We ran PBE0-D3(BJ) on the gas-phase reaction IrCl(PF3)2 → IrCl(PF3) + PF3 and found that its Ir-P distance to the leaving ligand in the reactant is 2.099 Å, its total Wiberg-Mayer bond order to the leaving ligand is 1.07, its relaxed force constant of the bond that breaks is 329 N/m, its Bader charge on the leaving ligand in the reactant is 0.23 e and its electronic dissociation energy to unrelaxed fragments is 302 kJ/mol.